Computed values

Task: estimate the rev-vdW-DF2 result for MoO2Cl(a) → MoO2(a) + Cl(a) on the Mo(321) facet.
Answer: transition-state Mo–Cl bond length for the bond being broken 2.86 angstrom, magnitude of the TS imaginary frequency with the slab atoms held fixed 23 cm^-1, net charge on the adsorbate at the saddle point (Bader partitioning) -2.08 e and E_ZPE(TS) − E_ZPE(IS) -0.01 eV